Simulation summary

mixed NH2/NH3-terminated AlN(0001), 3:1 NH2:NH3 over the top Al atoms, recoil ejection of H from the surface, outermost H atom with 1 H-N bond to the surface, recoil along the outward surface normal, 1.00 nm² cell, 0 K by DFT-r2SCAN -> initial length of the H–N bond to the surface 1.01 Å, net Bader charge of the kicked hydrogen atom prior to recoil 0.43 e, average QTAIM charge of the N atoms directly bonded to it before the impulse -1.60 e
F-transfer step from adsorbed OCFO to the Cu(111) surface, OCFO* → CO2* + F* by RPBE//rev-vdW-DF2 -> Ea from the adsorbed reactant 0.51 eV
SiO2(101) (α-cristobalite, single SiOH: 4.9 nm⁻²), O atom (in C2H6O2Sb; bonded to H and Sb; accepting an H bond from O, donating an H bond to O) of the adsorbed product of the step O-Sb(OEt)2* + H2O → O-Sb(OH)(OEt)* + EtOH (earlier: Sb(OEt)3 binds at O-H and loses OEt as EtOH), surface concentration Γ = 0.61 nm⁻² by PBEsol ΔSCF on r²SCAN+rVV10 geometries (remark: its lab check passed, but had no case like this; the product may have lower forms; less sure, as electrons probably drifted into a level that the hole pulls down) -> O 1s BE (vs. E_vac of the adsorbate-free surface, one-point calibration to experiment) 537.84 eV, ΔBE(O 1s) vs. the substrate peak -0.10 eV
HfO2:(Sc,Mo) in the polar Pca2₁ phase, on 6.25% and 3.12% of cation sites respectively, 0 GPa, Hf29Sc2MoO64 quasirandom supercell, single configuration, single domain, 1-axis on the long axis, 3-axis on the polarization vector as defined from cubic fluorite by r²SCAN+rVV10 (remark: not checked against measurements) -> stress-form piezoelectric constant (e33) -1.49 C/m2, stress-form piezoelectric constant (e31) -1.98 C/m2, stress-form piezoelectric constant (e32) -1.63 C/m2, stress-form piezoelectric constant (e15) -0.30 C/m2, stress-form piezoelectric constant (e24) 0.66 C/m2
a Ge vacancy near the interface of SiO2 on Si0.75Ge0.25(001) strained to Si, 6.1 Å into the Si0.75Ge0.25 from interface 2, at a site bonded to 1 Ge + 3 Si by DFT-r2SCAN (remark: one site in one model; a nearby site is lower; a lower state of another sort isn't counted; not converged with the cell's size; the same calculation in HSE06 missed its lab check) -> U_eff = E(q+1) + E(q−1) − 2E(q) at q = 0 0.39 eV, U_eff = E(q+1) + E(q−1) − 2E(q) at q = -1 0.37 eV, U_eff = E(q+1) + E(q−1) − 2E(q) at q = -2 0.51 eV
monoclinic HfO2, nearest-neighbor Sr_Hf–V_O pair, charge state 0, at the O site coordinated by 3 Hf at 2.04–2.14 Å by DFT-r2SCAN (remark: such values missed their lab check, which had only other elements; the frozen core may make Hf's shifts 10 to 20% too large) -> defect-induced change in the 4f binding energy of one hafnium atom 2.8 Å from the center of the defect (initial-state model, relative to the perfect crystal) -0.07 eV, defect-induced change in the 4f binding energy of one hafnium atom 3.0 Å from the center of the defect (initial-state model, relative to the perfect crystal) 0.28 eV, defect-induced change in the 4f binding energy of one hafnium atom 3.8 Å from the center of the defect (initial-state model, relative to the perfect crystal) -0.18 eV
the reaction Al(N(CH3)2)2* + ZrCl4* → Al(N(CH3)2)2Cl* + ZrCl3* on Al-terminated D023-ZrAl3(110) by harmonic transition-state theory on optB88-vdW//rev-vdW-DF2 (remark: the same calculation in rev-vdW-DF2 missed its lab check on barriers) -> log10 of the forward rate coefficient in s⁻¹ per surface site at 200 °C, for unit coverages of the reactants 4.6, log10 of the forward rate coefficient in s⁻¹ per surface site at 300 °C, for unit coverages of the reactants 5.9, log10 of the forward rate coefficient in s⁻¹ per surface site at 400 °C, for unit coverages of the reactants 6.7, log10 of the backward rate constant in site⁻¹ s⁻¹ at 300 °C and unit coverages 9.1
p(2×2)-O/Ir(111) (0.25 ML, fcc hollow), surface Ir atom (bonded to 9 Ir, and to Si of the adsorbate; 1.2 Å below the adsorbate-free surface's top heavy atom) beside intact adsorbed SiH3, surface concentration Γ = 0.98 nm⁻² by PBEsol ΔSCF on r²SCAN+rVV10 geometries (remark: its lab check passed, but had no case like this; at best metastable, as a reacted form is lower) -> Ir 4f7/2 BE (vs. EF, one-point calibration to experiment) 60.23 eV, ΔBE(Ir 4f7/2) vs. the substrate peak -0.58 eV